We ran optB88-vdW//r²SCAN+rVV10 on the reaction RuCpEt(CO)2 → Ru(C5H5)Et(CO)* + CO (RuCpEt(CO)2 = dicarbonyl(cyclopentadienyl)(ethyl)ruthenium) at a full inhibitor layer of (dimethylamino)trimethylsilane (bound by SiMe3(NMe2) + H* → SiC3H9* + C2H7N; 2.8 per nm²) on a-SiO₂ with an OH site density of 4.1 sites/nm² (1.45 nm² of surface per supercell) (remark: not checked against measurements; from a constrained structure, not a true saddle; one patch of a glass that a learned potential made; the slab has a lower form) and found that its ETS − E(separated reactants) is 3.90 eV, its ΔE‡ (from the adsorbed state) is 4.73 eV and its change in transition-state energy on inhibition, inhibited minus uninhibited, most favourable site on each surface is 2.87 eV.
We ran optB88-vdW//r²SCAN+rVV10 on the reaction Ru(tmm)(CO)3 → Ru(tmm)(CO)2* + CO (Ru(tmm)(CO)3 = tricarbonyl(trimethylenemethane)ruthenium) at a full inhibitor layer of butylphosphonic acid (bound by BuPO3H2 + OH* → PC4H10O3* + H2O; 3.3 per nm²) on a-HfO₂ with an OH site density of 6.7 sites/nm² (1.19 nm² of surface per supercell) (remark: not checked against measurements; a higher saddle may lie on the way; an unconfirmed saddle; one patch of a glass that a learned potential made) and found that its ETS − E(separated reactants) is 2.38 eV, its ΔE‡ (from the adsorbed state) is 3.14 eV and its change in transition-state energy on inhibition, inhibited minus uninhibited, most favourable site on each surface is 1.80 eV.
We ran ωB97M-V//r²SCAN+rVV10 on the reaction [C2H3O2]* + Hf(OiPr)4 → OiPr* + [C2H3O2]Hf(OiPr)3 (Hf(OiPr)4 = tetraisopropoxohafnium) at a full inhibitor layer of acetic acid (bound by AcOH + NH2* → C2H3O2* + NH3; 4.3 per nm²), less one molecule per cell, on amorphous Si3N4 with 4.3 NH2 and 4.3 NH per nm² (1.16 nm² cell) (remark: not checked against measurements; from a constrained structure, not a true saddle; its edge-sharing tetrahedra may be unusually reactive; one patch of a glass that a learned potential made; the slab has a lower form) and found that its ETS − E(separated reactants) is 0.42 eV.
We ran rev-vdW-DF2//r²SCAN+rVV10 on the reaction SiH3(NiPr2) → SiH2(NiPr2)* + H* (SiH3(NiPr2) = (diisopropylamino)silane) at a full inhibitor layer of (dimethylamino)trimethylsilane (bound by SiMe3(NMe2) → SiC5H14N* + ½ H2; 2.0 per nm²) on pristine W(110) (1.48 nm² of surface per supercell) (remark: not checked against measurements; an unconfirmed saddle; the inhibitors move aside, over an unknown barrier) and found that its ETS − E(separated reactants) is -1.45 eV.
We ran r²SCAN+rVV10 on the reaction HfCp(NMe2)3 → C11H22HfN3* + H* (by C-H scission; HfCp(NMe2)3 = (cyclopentadienyl)tris(dimethylamido)hafnium) at a full inhibitor layer of 2,2,6,6-tetramethyl-3,5-heptanedione (enol) (bound by Hthd → C11H19O2* + ½ H2; 1.9 per nm²), less one molecule per cell, on pristine Ru(0001) (1.57 nm² of surface per supercell) (remark: not checked against measurements; the inhibitors move aside, over an unknown barrier) and found that its ETS − E(separated reactants) is -1.40 eV, its ΔE‡ (from the adsorbed state) is 0.79 eV, its change in transition-state energy on inhibition, inhibited minus uninhibited, most favourable site on each surface is 1.65 eV and its ΔE, separated reactants → adsorbed products is -2.46 eV.
When the reaction O-H* + Hf(NMe2)4 → O-Hf(NMe2)3* + HNMe2 (Hf(NMe2)4 = tetrakis(dimethylamido)hafnium) at a full inhibitor layer of aniline (bound by aniline + OH* → C6H6N* + H2O; 4.5 per nm²), less one molecule per cell, on amorphous Al2O3 with 7.2 OH per nm² (1.11 nm² cell) is calculated with rev-vdW-DF2//r²SCAN+rVV10 (remark: not checked against measurements; from a constrained structure, not a true saddle; one patch of a glass that a learned potential made; the slab has a lower form), the ETS − E(separated reactants) is 4.05 eV and the ΔE‡ (from the adsorbed state) is 4.67 eV.